DFT results

nitrogen-on-oxygen substitutional defect in InGaZnO$_{4}$ (amorphous), at an O site originally bonded to Ga at 1.88 Å, Zn at 2.06 Å, Ga at 2.15 Å, In at 2.18 Å by HISS (remark: a learned potential made the glass; not checked against measurements, and a related check on crystals missed; a single hole may be bound too weakly; one site in one model; may include the glass's own relaxation) → (0/-) thermodynamic transition level below the conduction band edge 1.32 eV, (0/-) thermodynamic transition level above the valence band edge 1.94 eV